compound, space group, measured, theory, energy of formation [eV/atom]
trigonal MgZnGa2Al2Te2Se6, P3m1, -, r2SCAN+rVV10, -0.80
tetragonal Ni2AlSi, P4/mmm, -, r²SCAN, -0.54
tetragonal Hf17Te18, P4mm, -, r2SCAN+D3, -0.82
Hf2Ta6C7, P4332, -, r²SCAN, -0.84
CsSr6N12, I4/mmm, -, r2SCAN+rVV10, -0.65
trigonal CuMg30GaV16O72, P3, -, r²SCAN, -2.73
monoclinic MnRhTe4, P21/c, -, r²SCAN, -0.38
trigonal Mg31TiIrV15O72, P3, -, r²SCAN, -2.76
monoclinic CuAlSi2N4, Pc, -, r²SCAN, -1.07
CdZnSn2O6, Pmc21, -, r²SCAN, -1.66
NbOsSb, Pnma, -, r²SCAN, 0.07
monoclinic Lu5CdSc5SiO18, Pc, -, r2SCAN0, -3.60
tetragonal Li2ZnSiTe4, I-4, -, r2SCAN+rVV10, -0.61
monoclinic Ba2Pt(OH)2S2, C2/m, -, r²SCAN, -1.70
tetragonal TaNb2C3, I4/mmm, -, r²SCAN, -0.66
rhombohedral Mg4PoSe3, R3m, -, r2SCAN+rVV10, -1.24
trigonal LiBO2, P3121, LiBO2 (P21/c): formation enthalpy = -1032.2 kJ/mol (298.15 K), r²SCAN, -2.43
SnSiO3, P2/c, -, r²SCAN, -2.28
triclinic Ag6Mn5PoF36, P1, -, r2SCAN+U, -2.05
rhombohedral YScSeS, R3m, -, r²SCAN, -2.07
trigonal WSeS, P-3m1, -, r2SCAN+D4, -0.76
tetragonal WO3, P4/ncc, "WO3 (monoclinic, P21/c): formation enthalpy = -842.7 kJ/mol, or -2.184 eV/atom (298 K)", r²SCAN, -2.31
rhombohedral La5RhTe4, R-3m, -, r2SCAN+rVV10, -1.60
tetragonal La2ZnSiN4, I-4, -, HSE, -0.97